DFT results

| Crystal | System | Method | Remark | Result |
|---|---|---|---|---|
| free pair of neutral scandium and molybdenum atoms | lowest electronic state found, classical scattering by the repulsive part of the potential, Sc striking Mo at rest, by laboratory energy | scalar-relativistic r²SCAN | not checked against measurements | nuclear stopping cross-section Sn(E) at E = 147 eV 242 eV Å²; nuclear stopping cross-section Sn(E) at E = 441 eV 460 eV Å²; nuclear stopping cross-section Sn(E) at E = 1469 eV 839 eV Å²; nuclear stopping cross-section Sn(E) at E = 4406 eV 1250 eV Å² |
| an isolated pair of neutral Ru and I atoms | lowest electronic state found, classical scattering by the repulsive part of the potential, I striking Ru at rest, by laboratory energy | scalar-relativistic r²SCAN | not checked against measurements | nuclear stopping cross-section Sn(E) at E = 226 eV 605 eV Å²; nuclear stopping cross-section Sn(E) at E = 677 eV 1180 eV Å²; nuclear stopping cross-section Sn(E) at E = 2256 eV 2180 eV Å²; nuclear stopping cross-section Sn(E) at E = 6767 eV 3560 eV Å² |
| free pair of neutral lithium and platinum atoms | lowest electronic state found, classical scattering by the repulsive part of the potential, Li striking Pt at rest, by laboratory energy | scalar-relativistic r²SCAN | not checked against measurements | nuclear stopping cross-section Sn(E) at E = 104 eV 14.3 eV Å²; nuclear stopping cross-section Sn(E) at E = 311 eV 23.9 eV Å²; nuclear stopping cross-section Sn(E) at E = 1036 eV 36.6 eV Å²; nuclear stopping cross-section Sn(E) at E = 3107 eV 46.7 eV Å² |
| free pair of neutral antimony and gold atoms | lowest electronic state found, classical scattering by the repulsive part of the potential, Sb striking Au at rest, by laboratory energy | scalar-relativistic r²SCAN | not checked against measurements | nuclear stopping cross-section Sn(E) at E = 162 eV 440 eV Å²; nuclear stopping cross-section Sn(E) at E = 485 eV 882 eV Å²; nuclear stopping cross-section Sn(E) at E = 1618 eV 1700 eV Å²; nuclear stopping cross-section Sn(E) at E = 4855 eV 2870 eV Å² |
| free pair of neutral ruthenium and mercury atoms | lowest electronic state found, classical scattering by the repulsive part of the potential, Hg striking Ru at rest, by laboratory energy | scalar-relativistic r²SCAN | not checked against measurements | nuclear stopping cross-section Sn(E) at E = 298 eV 730 eV Å²; nuclear stopping cross-section Sn(E) at E = 895 eV 1410 eV Å²; nuclear stopping cross-section Sn(E) at E = 2985 eV 2750 eV Å²; nuclear stopping cross-section Sn(E) at E = 8954 eV 4660 eV Å² |
| free pair of neutral carbon and sulfur atoms | lowest electronic state found, classical scattering by the repulsive part of the potential, C striking S at rest, by laboratory energy | scalar-relativistic r²SCAN | not checked against measurements; the basis may hold a barely bound electron too tightly | nuclear stopping cross-section Sn(E) at E = 4124 eV 250 eV Å² |
| an isolated pair of neutral Xe and Ba atoms | lowest electronic state found, classical scattering by the repulsive part of the potential, Xe striking Ba at rest, by laboratory energy | scalar-relativistic r²SCAN | not checked against measurements | nuclear stopping cross-section Sn(E) at E = 196 eV 691 eV Å²; nuclear stopping cross-section Sn(E) at E = 587 eV 1230 eV Å²; nuclear stopping cross-section Sn(E) at E = 1956 eV 2160 eV Å²; nuclear stopping cross-section Sn(E) at E = 5868 eV 3390 eV Å² |
| free pair of neutral silicon and rubidium atoms | lowest electronic state found, classical scattering by the repulsive part of the potential, Rb striking Si at rest, by laboratory energy | scalar-relativistic r²SCAN | not checked against measurements | nuclear stopping cross-section Sn(E) at E = 404 eV 601 eV Å²; nuclear stopping cross-section Sn(E) at E = 1213 eV 1000 eV Å²; nuclear stopping cross-section Sn(E) at E = 4043 eV 1590 eV Å²; nuclear stopping cross-section Sn(E) at E = 12130 eV 2210 eV Å² |
| free pair of neutral calcium and palladium atoms | lowest electronic state found, classical scattering by the repulsive part of the potential, Pd striking Ca at rest, by laboratory energy | scalar-relativistic r²SCAN | not checked against measurements | nuclear stopping cross-section Sn(E) at E = 366 eV 559 eV Å²; nuclear stopping cross-section Sn(E) at E = 1097 eV 1060 eV Å²; nuclear stopping cross-section Sn(E) at E = 3655 eV 1950 eV Å²; nuclear stopping cross-section Sn(E) at E = 10966 eV 2930 eV Å² |
| free pair of neutral selenium and tellurium atoms | lowest electronic state found, classical scattering by the repulsive part of the potential, Te striking Se at rest, by laboratory energy | scalar-relativistic r²SCAN | not checked against measurements | nuclear stopping cross-section Sn(E) at E = 262 eV 621 eV Å²; nuclear stopping cross-section Sn(E) at E = 785 eV 1170 eV Å²; nuclear stopping cross-section Sn(E) at E = 2616 eV 2170 eV Å²; nuclear stopping cross-section Sn(E) at E = 7847 eV 3390 eV Å² |
| free pair of neutral boron and vanadium atoms | lowest electronic state found, classical scattering by the repulsive part of the potential, V striking B at rest, by laboratory energy | scalar-relativistic r²SCAN | not checked against measurements | nuclear stopping cross-section Sn(E) at E = 571 eV 297 eV Å²; nuclear stopping cross-section Sn(E) at E = 1714 eV 499 eV Å²; nuclear stopping cross-section Sn(E) at E = 5712 eV 697 eV Å²; nuclear stopping cross-section Sn(E) at E = 17137 eV 821 eV Å² |
| free pair of neutral nitrogen and tungsten atoms | lowest electronic state found, classical scattering by the repulsive part of the potential, N striking W at rest, by laboratory energy | scalar-relativistic r²SCAN | not checked against measurements | nuclear stopping cross-section Sn(E) at E = 108 eV 37.3 eV Å²; nuclear stopping cross-section Sn(E) at E = 323 eV 70.4 eV Å²; nuclear stopping cross-section Sn(E) at E = 1076 eV 121 eV Å²; nuclear stopping cross-section Sn(E) at E = 3229 eV 174 eV Å² |
| free pair of neutral aluminum and bromine atoms | lowest electronic state found, classical scattering by the repulsive part of the potential, Br striking Al at rest, by laboratory energy | scalar-relativistic r²SCAN | not checked against measurements | nuclear stopping cross-section Sn(E) at E = 396 eV 524 eV Å²; nuclear stopping cross-section Sn(E) at E = 1188 eV 881 eV Å²; nuclear stopping cross-section Sn(E) at E = 3961 eV 1460 eV Å²; nuclear stopping cross-section Sn(E) at E = 11884 eV 2000 eV Å² |
| free pair of neutral chromium and gallium atoms | lowest electronic state found, classical scattering by the repulsive part of the potential, Cr striking Ga at rest, by laboratory energy | scalar-relativistic r²SCAN | not checked against measurements | nuclear stopping cross-section Sn(E) at E = 175 eV 307 eV Å²; nuclear stopping cross-section Sn(E) at E = 524 eV 554 eV Å²; nuclear stopping cross-section Sn(E) at E = 1746 eV 943 eV Å²; nuclear stopping cross-section Sn(E) at E = 5237 eV 1460 eV Å² |
| an isolated pair of neutral Xe and Pb atoms | lowest electronic state found, classical scattering by the repulsive part of the potential, Pb striking Xe at rest, by laboratory energy | scalar-relativistic r²SCAN | not checked against measurements | nuclear stopping cross-section Sn(E) at E = 258 eV 794 eV Å²; nuclear stopping cross-section Sn(E) at E = 773 eV 1520 eV Å²; nuclear stopping cross-section Sn(E) at E = 2578 eV 2920 eV Å²; nuclear stopping cross-section Sn(E) at E = 7734 eV 4860 eV Å² |
| an isolated pair of neutral Ta and W atoms | lowest electronic state found, classical scattering by the repulsive part of the potential, W striking Ta at rest, by laboratory energy | scalar-relativistic r²SCAN | not checked against measurements | nuclear stopping cross-section Sn(E) at E = 202 eV 494 eV Å²; nuclear stopping cross-section Sn(E) at E = 605 eV 1030 eV Å²; nuclear stopping cross-section Sn(E) at E = 2016 eV 2110 eV Å²; nuclear stopping cross-section Sn(E) at E = 6048 eV 3790 eV Å² |
| free pair of neutral scandium and krypton atoms | lowest electronic state found, classical scattering by the repulsive part of the potential, Sc striking Kr at rest, by laboratory energy | scalar-relativistic r²SCAN | not checked against measurements | nuclear stopping cross-section Sn(E) at E = 154 eV 303 eV Å²; nuclear stopping cross-section Sn(E) at E = 461 eV 527 eV Å²; nuclear stopping cross-section Sn(E) at E = 1536 eV 858 eV Å²; nuclear stopping cross-section Sn(E) at E = 4609 eV 1250 eV Å² |
| free pair of neutral hydrogen and barium atoms | lowest electronic state found, classical scattering by the repulsive part of the potential, Ba striking H at rest, by laboratory energy | scalar-relativistic r²SCAN | not checked against measurements | nuclear stopping cross-section Sn(E) at E = 13724 eV 278 eV Å²; nuclear stopping cross-section Sn(E) at E = 41171 eV 374 eV Å²; nuclear stopping cross-section Sn(E) at E = 137237 eV 445 eV Å²; nuclear stopping cross-section Sn(E) at E = 411711 eV 434 eV Å² |
| free pair of neutral ruthenium and iridium atoms | lowest electronic state found, classical scattering by the repulsive part of the potential, Ir striking Ru at rest, by laboratory energy | scalar-relativistic r²SCAN | not checked against measurements | nuclear stopping cross-section Sn(E) at E = 290 eV 632 eV Å²; nuclear stopping cross-section Sn(E) at E = 871 eV 1300 eV Å²; nuclear stopping cross-section Sn(E) at E = 2902 eV 2620 eV Å²; nuclear stopping cross-section Sn(E) at E = 8705 eV 4440 eV Å² |
| free pair of neutral niobium and tellurium atoms | lowest electronic state found, classical scattering by the repulsive part of the potential, Nb striking Te at rest, by laboratory energy | scalar-relativistic r²SCAN | not checked against measurements | nuclear stopping cross-section Sn(E) at E = 173 eV 472 eV Å²; nuclear stopping cross-section Sn(E) at E = 518 eV 880 eV Å²; nuclear stopping cross-section Sn(E) at E = 1728 eV 1600 eV Å²; nuclear stopping cross-section Sn(E) at E = 5184 eV 2590 eV Å² |
| an isolated pair of neutral Si and Lu atoms | lowest electronic state found, classical scattering by the repulsive part of the potential, Lu striking Si at rest, by laboratory energy | scalar-relativistic r²SCAN | not checked against measurements | nuclear stopping cross-section Sn(E) at E = 723 eV 674 eV Å²; nuclear stopping cross-section Sn(E) at E = 2169 eV 1230 eV Å²; nuclear stopping cross-section Sn(E) at E = 7230 eV 2100 eV Å²; nuclear stopping cross-section Sn(E) at E = 21690 eV 3200 eV Å² |
| free pair of neutral cobalt and rubidium atoms | lowest electronic state found, classical scattering by the repulsive part of the potential, Rb striking Co at rest, by laboratory energy | scalar-relativistic r²SCAN | not checked against measurements | nuclear stopping cross-section Sn(E) at E = 245 eV 436 eV Å²; nuclear stopping cross-section Sn(E) at E = 735 eV 834 eV Å²; nuclear stopping cross-section Sn(E) at E = 2450 eV 1570 eV Å²; nuclear stopping cross-section Sn(E) at E = 7351 eV 2400 eV Å² |
| free pair of neutral rhodium and cadmium atoms | lowest electronic state found, classical scattering by the repulsive part of the potential, Rh striking Cd at rest, by laboratory energy | scalar-relativistic r²SCAN | not checked against measurements | nuclear stopping cross-section Sn(E) at E = 192 eV 492 eV Å²; nuclear stopping cross-section Sn(E) at E = 575 eV 944 eV Å²; nuclear stopping cross-section Sn(E) at E = 1915 eV 1780 eV Å²; nuclear stopping cross-section Sn(E) at E = 5746 eV 2950 eV Å² |
| free pair of neutral sulfur and yttrium atoms | lowest electronic state found, classical scattering by the repulsive part of the potential, Y striking S at rest, by laboratory energy | scalar-relativistic r²SCAN | not checked against measurements | nuclear stopping cross-section Sn(E) at E = 377 eV 591 eV Å²; nuclear stopping cross-section Sn(E) at E = 1132 eV 1060 eV Å²; nuclear stopping cross-section Sn(E) at E = 3773 eV 1690 eV Å²; nuclear stopping cross-section Sn(E) at E = 11319 eV 2420 eV Å² |